At the ωB97M-V/SMD//B3LYP-D4 level, the aqueous cleavage of the Si-H bond of Si-H on the dimer of a nine-atom cage cut from Si(100) and capped with H (a cluster model of silicon) by water (associative pathway in pure water, 3 extra explicit H2O) (remark: this method missed its lab check; in ωB97M-V/SMD it lies below a neighboring minimum, so is no barrier from that side) shows a Gibbs energy of the first transition state relative to the separated reactants (Si-O forms and 2 H transfers, 25 °C) of 116.5 kJ/mol.

According to r²SCAN-D4/SMD//B3LYP-D4, H3PO4-induced splitting of SiF3-OSiH3 (SiO2 model cluster) at its Si–O bond under aqueous conditions (3 additional explicit water molecules, 1 M etchant, associative mechanism) (remark: this method missed its lab check; in ωB97M-V/SMD it lies below a neighboring minimum, so is no barrier from that side) has a Gibbs energy of the first transition state relative to the separated reactants (Si-O forms, 25 °C) of 19.9 kJ/mol and a Gibbs energy of the third transition state relative to the separated reactants (H transfer, 25 °C) of 7.4 kJ/mol.

At the ωB97M-V/SMD//B3LYP-D4 level, Si–O bond scission in Si(OH)3-OSi(OH)F2, a molecular model of SiO2, via acidic hydrolysis with H3O⁺ in water (3 additional explicit water molecules, 1 M etchant, associative mechanism) (remark: this method missed its lab check; in ωB97M-V/SMD it lies below a neighboring minimum, so is no barrier from that side; probably too high, as the hydronium must stay beside the bond) shows a Gibbs energy of the first transition state relative to the separated reactants (Si-O forms, 25 °C) of 65.3 kJ/mol, a Gibbs energy of the second transition state relative to the separated reactants (H transfer, 25 °C) of 82.1 kJ/mol and a Gibbs energy of the third transition state relative to the separated reactants (Si-O breaks and H transfer, 25 °C) of 83.7 kJ/mol.

According to ωB97M-V/C-PCM//B3LYP-D4, Si–Ge bond oxidation in SiH2(OH)-Ge(GeH3)3 (SiGe cluster model) by aqueous H2O2 (3 extra explicit H2O, [etchant] = 1 M, multistep oxidation pathway) (remark: this method missed its lab check; in ωB97M-V/SMD it lies below a neighboring minimum, so is no barrier from that side) has a Gibbs energy of the first transition state relative to the separated reactants (Si-O forms and 2 H transfers, 25 °C) of 90.5 kJ/mol and a Gibbs energy of the second transition state relative to the separated reactants (2 H transfers, 25 °C) of 90.2 kJ/mol.

According to r²SCAN-D4/SMD//B3LYP-D4, the cleavage of the Si–Sn bond by aqueous OH⁻ in the SiF3-SnH3 cluster model of SiGeSn (3 additional explicit water molecules, 1 M etchant, associative mechanism) (remark: this method missed its lab check; no saddle was found, so a constrained structure stands in for it; in ωB97M-V/SMD it lies below a neighboring minimum, so is no barrier from that side) has a Gibbs energy of the first transition state relative to the separated reactants (Si-O forms and H transfer, 25 °C) of 31.5 kJ/mol.

According to r²SCAN-D4/SMD//B3LYP-D4, H3PO4-induced splitting of GaCl2(H2O)-NH2 (GaN model cluster) at its Ga–N bond under aqueous conditions (pathway with the entering group first bound to the metal, at 1 M etchant with 3 more explicit waters) (remark: this method missed its lab check; in ωB97M-V/SMD it lies below a neighboring minimum, so is no barrier from that side; includes the metal's uptake of water; the metal may hold too few waters) has a Gibbs energy of the first transition state relative to the separated reactants (Ga-O forms, 25 °C) of 14.4 kJ/mol.

According to ωB97M-V/C-PCM//B3LYP-D4, the aqueous cleavage of the Si-H bond of Si(GeH3)2F-H (a cluster model of SiGe) by OH⁻ (3 further explicit waters, etchant at 1 mol/L, associative path) (remark: this method missed its lab check; in ωB97M-V/SMD it lies below a neighboring minimum, so is no barrier from that side) has a Gibbs energy of the first transition state relative to the separated reactants (Si-O forms and 2 H transfers, 25 °C) of 32.1 kJ/mol.

At the ωB97M-V/SMD//B3LYP-D4 level, the oxidation of the Ge–Ge bond in the Ge model cluster GeH2(OH)-GeH3 by aqueous H2O2 (3 extra explicit H2O, [etchant] = 1 M, multistep oxidation pathway) (remark: this method missed its lab check; in ωB97M-V/SMD it lies below a neighboring minimum, so is no barrier from that side) shows a Gibbs energy of the first transition state relative to the separated reactants (Ge-O forms and 2 H transfers, 25 °C) of 95.0 kJ/mol.